calcium gallium nitride CaGaN (No. 129)
functional: DFT (PBEsol)
elastic shear modulus: 58 GPa
Young's modulus: 141 GPa

molybdenum manganese arsenide MoMnAs$_2$ (No. 31)
functional: DFT (r2SCAN)
elastic shear modulus: 81 GPa
Young's modulus: 199 GPa

gadolinium lead antimonide Gd$_4$PbSb$_2$ (No. 122)
functional: r2SCAN+rVV10
elastic shear modulus: 35 GPa
Young's modulus: 90 GPa

Na$_8$Si$_7$O$_{18}$ (No. 166)
functional: r2SCAN+rVV10
elastic shear modulus: 72 GPa
Young's modulus: 184 GPa

intermetallic Ca$_3$RhGa$_3$ (No. 63)
functional: DFT (r2SCAN)
elastic shear modulus: 25 GPa
Young's modulus: 64 GPa

Mn3Fe (P4/mmm)
functional: DFT (r2SCAN)
elastic shear modulus: 78 GPa
Young's modulus: 189 GPa

Sn6SiO8 (F-43m)
functional: DFT (r2SCAN)
elastic shear modulus: 22 GPa
Young's modulus: 56 GPa

Ba8Nb7O24 (P-3m1)
functional: DFT (r2SCAN)
elastic shear modulus: 74 GPa
Young's modulus: 189 GPa